compound	symmetry	system	theory	remark	result
Si vacancy containing 3 extra H near the interface of an amorphous SiO<sub>2</sub> film on amorphous InGaZnO<sub>4</sub>	-	1.8 Å into the a-SiO<sub>2</sub> from interface 1	HISS	one site in one model; includes a wider rearrangement of the stack; an unsure charge correction; not checked against measurements	E<sub>B</sub> (positive = exothermic binding) from 3 atomic H, same charge -1 on both sides of the reaction 14.09 eV; energy released on binding 3 free H atoms, for E<sub>F</sub> = E<sub>CBM</sub> of amorphous InGaZnO<sub>4</sub> 11.13 eV
Cl substituting for Cu at the metastable form of the coincidence interface of Al-terminated θ-CuAl2(001) with N-terminated WC-type TaN(0001)	-	one solute atom per 1.08 nm², matched at 3:15 surface cells, rotated by 15°, TaN strained by 0.1% and -3.7%	RPBE	not checked against measurements; an idealized interface, with no sites tried inside the TaN; the clean interface may be only metastable; a lower structure may exist; the solute relaxes over 1 Å off that site	segregation energy from its most stable form, off the lattice sites beside an empty Cu site, in bulk CuAl2 (negative if bound) (most stable site) -2.36 eV
zinc-blende SiGe	F-43m	Ag on Si's site, an ordered alloy, net spin 2 μB at charge -1 and 1 μB at charge -2	HSE06 hybrid DFT	the spin is unsure	charge-state transition level (−2/−1) referenced to the VBM 0.88 eV; charge-state transition level (−2/−1) under the CBM 0.21 eV
Al2O3 on Ge(001)	-	Ge dangling bond (backed by three Ge) (charge +1; 0.3 Å into the Ge from the interface; nearest its centre are Ge at 0.0 Å, O at 1.8 Å and Ge at 2.5 Å) in a stack	PBEsol on HSE06 geometries	atoms' shifts narrowly missed their lab check; one small model of the interface; includes a wider rearrangement of the stack	defect-induced initial-state Ge 2p core-level shift for one atom 4.0 Å from the defect center 0.28 eV; defect-induced initial-state Ge 2p binding-energy shift for one atom 4.1 Å from the defect center (lower-valued of 2 site types at that distance) 0.30 eV; initial-state Ge 2p core-electron binding energy shift (ΔCEBE) induced by the defect on one atom lying 4.1 Å from its centre, the higher in value of 2 classes at that radius 0.40 eV; defect-induced initial-state O 1s core-level shift for one atom 4.1 Å from the defect center -0.33 eV
niobium diboride	#191	point defect Cl<sub>i</sub>, preferred site, Cl from HCl with H<sub>2</sub> evolution	r2SCAN+rVV10 on rescaled r2SCAN geometries	not checked against measurements; the real crystal is probably full of vacancies, unlike this ideal one; the small cell strains the interstitial, raising its energy	dissolution energy neglecting zero-point vibrations 12.10 eV; E<sub>sol</sub> incl. r2SCAN ZPE 12.13 eV
pristine AlN(10-10)	-	surface Al atom (bonded to 3 N, and to N of the adsorbate; level with the adsorbate-free surface's top heavy atom) beside intact adsorbed Hf(NMe2)4, coverage = 0.59/nm2	HSE06 ΔSCF on r2SCAN+rVV10 geometries	its lab check passed, but had no case like this; partly dissociated, with a bond stretched by over 18%; its calibration, in a metal, may not carry over	BE(Al 2p3/2) relative to E<sub>vac</sub> of the surface prior to adsorption (single-line experimental calibration) 78.01 eV
AlI<sub>3</sub> on Al/Ni-terminated NiAl(110) in the presence of preadsorbed CH<sub>2</sub>CHCH<sub>2</sub> (3.2 × 10¹⁴ cm⁻²)	-	surface cell area 0.94 nm²	optB88-vdW//rev-vdW-DF2	the same calculation in rev-vdW-DF2 missed its lab check on clean surfaces; the layer rearranges into a higher form than its reference, and a lower one may exist	adsorption energy E<sub>ads</sub> (negative = bound) -1.72 eV
GeH(OH)<sub>2</sub>-SiH<sub>3</sub> + HF<sub>2</sub>⁻ + NH<sub>4</sub>⁺ reaction (aqueous, Ge-Si cleavage, SiGe cluster model)	-	1 M pre-complexed etchant, +3 explicit H2O, associative route	r2SCAN-D4/SMD//B3LYP-D4	this method missed its lab check; no saddle was found, so a constrained structure stands in for it	ΔG<sub>TS1</sub> relative to the sum of the isolated reactants (Ge–F bond making, T = 25 °C) 49.7 kJ mol⁻¹
elementary step (CH3)2NNH2* → CH3N(CH2)NH2* + H* on EtCp-covered Mo(110) (2.3 EtCp nm⁻²)	-	cell cross-section 1.75 nm^2	rev-vdW-DF2	this method missed its lab check on clean surfaces' barriers	intrinsic activation energy of the surface step, from the adsorbed reactant 0.75 eV
amorphous mixed oxide of indium, gallium and zinc in the atomic proportions 5:1:3	-	H on metal at an O vacancy holding two H (charge 0)	LAK on r2SCAN geometries	such values missed their lab check, which had only other elements; a learned potential made the glass; some sites include a lasting rearrangement of the glass	average absolute value of C_Q(²H) across 12 sites 0.058 MHz; ²H nuclear quadrupole coupling constant C_Q (absolute value, minimum over 12 sites) 0.035 MHz; largest ²H NMR quadrupolar coupling magnitude C_Q in a set of 12 sites 0.078 MHz; ²H NQCC (C_Q) magnitude scatter (1σ, N = 12 sites) 0.013 MHz
hafnium zirconate	#7	(Mg<sub>Hf</sub>–Ta<sub>Hf</sub>) defect complex, polar orthorhombic phase, Hf and Zr in alternate (001) planes, charge -1, atom: Mg with 7 O at 2.05 to 2.49 Å, part of the defect	r2SCAN meta-GGA	-	ground-state q<sub>Bader</sub>(Mg) 1.71 e
cubic scandium sesquioxide	#206	diffusion of Sc-site Zr via Sc vacancies, path: the lowest for long-range travel, charge -2	r2SCAN meta-GGA	not checked against measurements	activation energy for migration 2.93 eV
amorphous InGaZnO4 with 6.9 OH per nm²	-	band of the antisymmetric Si-O stretch of O bonded to Ga and Si (one mode per cell) at the reacting site after the step O-H* + O-Si(SiCl3)Cl2* → (O)2Si(SiCl3)Cl* + HCl (earlier: Si2Cl6 binds at O-H and loses Cl as HCl; SiCl3 = trichlorosilyl), 1.2 nm² cell	DFT (PBEsol)	one small patch, and a learned potential made the glass; another conformer than in r2SCAN+rVV10; the product may have lower forms	average length of the bonds undergoing the stretching vibration 1.619 Å
HF-assisted Si(NHSiH<sub>3</sub>)<sub>2</sub>F-NHSiH<sub>3</sub> + H2O reaction (aqueous Si–N cleavage, silicon nitride cluster model)	-	3 added explicit waters, c(etchant) = 1 mol/L, along the associative path	PBE0-D3(BJ)/SMD//B3LYP-D4	this method missed its lab check; another of the molecules may react from a side branch more easily; ωB97M-V's Si-N barriers are far below those from measured etch rates	Gibbs free energy of activation ΔG‡ at 25 °C for the greatest climb from the reactants or any previously reached minimum 56.9 kJ mol⁻¹
Ni at the (11-23)[1-100] symmetric tilt grain boundary in hcp Ru	-	substituting for Ru, 1.21 solute atoms per nm²	r2SCAN + Landauer transport	this method missed its lab check on pure metals' clean boundaries; may not be converged	increase in resistance-area product over the clean boundary -0.009 fΩ m²; Sharvin-corrected specific resistance 0.640 fΩ m²; average probability of electron reflection 52.7 %; specific Landauer conductance (per unit area) 0.8237 ×10¹⁵ S/m²
amorphous mixed oxide of indium, gallium and zinc in the atomic proportions 1:3:2	-	O atom (bonded to 1 In, 1 Ga and 2 Zn; 2.60 Å from the defect) at an O vacancy holding one H (charge +1; as H on metal; the missing O was bonded to 2 Ga and 1 Zn; nearest metals Ga at 1.8 Å, Ga at 1.9 Å, Zn at 2.2 Å, Ga at 2.9 Å and Zn at 3.4 Å)	LAK on r2SCAN geometries	such values missed their lab check; a learned potential made the glass	¹⁷O NMR quadrupolar coupling parameter C_Q -1.93 MHz
removal of the hexamethyldisilazide ligand from GaCl<sub>2</sub>(hmds) in the gas phase, leaving GaCl<sub>2</sub>	-	hmds: bis(trimethylsilyl)amido	ωB97M-V//ωB97X-D3(BJ)	not checked against measurements	bond strength (BDE, 0 K) 3.94 eV
polar orthorhombic (Pca21) Hf<sub>0.25</sub>Zr<sub>0.75</sub>O<sub>2</sub> with Sr on 6.25% of the cation sites and compensating vacancies on 3.12% of the O sites	-	cell and ions relaxed to zero stress, single Zr<sub>23</sub>Hf<sub>7</sub>Sr<sub>2</sub>O<sub>62</sub> SQS cell, single-domain state, 1 along the long axis, 3 along P measured from the fluorite phase	DFT-LDA	not checked against measurements	C44 83 GPa; C55 78 GPa; C66 105 GPa
silanol-terminated SiO<sub>2</sub> (α-cristobalite, (101) face) with 4.9 single ≡Si–OH sites per nm²	-	C atom (in C8H17CoN2; bonded to 3 H and C; C-C 1.52 Å; one of 4 alike) of the adsorbed product of the step O-H* + Co(iPr-amd)2 → O-Co(iPr-amd)* + HiPr-amd (iPr-amd = N,N'-diisopropylacetamidinato), coverage = 0.61/nm2	r2SCAN+rVV10	the product may have lower forms	internuclear distance of the carbon-hydrogen bond 1.09 Å; height along the surface normal, measured from the adsorbate-free slab's topmost heavy atom 2.9 Å
MoN	Pnma	dissolved Cr, rich limits set by the pure elements or spontaneous vacancies, ignoring other compounds	r2SCAN meta-GGA	this method missed its lab check; the perfect host can distort, which makes this less sure; this route is in doubt	equilibrium activation energy for diffusion by the Mo vacancy mechanism, relative to its most stable site (Mo-rich limit) 3.36 eV; activation energy for Mo-vacancy-mediated diffusion at equilibrium under N-rich conditions, referenced to the most stable site 2.34 eV
niobium trialuminide	#139	point defect Fe<sub>Nb</sub>	r2SCAN meta-GGA	-	Fe Bader charge -0.78 e; magnetic moment on the Fe atom 2.28 μB; defect relaxation volume -5.5 Å3; minimum Fe-Al distance 2.65 Å
monoclinic diarsenic triselenide	-	point defect Re<sub>As</sub>, 4e Wyckoff site, 3 Se neighbours, mean distance 2.43 Å	HSE06 hybrid DFT	a lower state may be missing; a charge may not be stable	upper limit of the stable charge-state range 2 e
F-Ge(110) surface with each top Ge atom singly terminated	-	etch step (*Ge)GeF3 + HF(g) → *GeH + GeF4(g) (HF breaking the last Ge-Ge back bond; once the site has reacted with 2 F2), 1.36 nm² surface cell	r2SCAN+rVV10	may include the relief of strain in an etched pit; other bonds change too	change in perpendicular dipole moment per cell from the starting surface to the end of the step (positive towards the vacuum, any evolved gas removed) 0.13 e Å
stack of two α-In<sub>2</sub>Se<sub>3</sub>-type In<sub>2</sub>S<sub>3</sub> quintuple layers in the AbBcA BaCcB configuration with their tetrahedrally coordinated sides at the outer surfaces	-	1 GPa out-of-plane compression, bottom-to-top site notation, anions capitalized	optB86b-vdW	not checked against measurements; a layer's own planes slip at some shifts, so it may keep its form only by symmetry	interlayer distance between facing atomic planes 2.744 Å; electrostatic potential of the top vacuum region relative to the bottom one 13.9 mV; rigid-layer shear (C) mode frequency 18.8 cm⁻¹; rigid-layer LBM frequency 31.9 cm⁻¹; ΔV (electrostatic potential averaged over atomic sites, top layer − bottom layer) 13.6 mV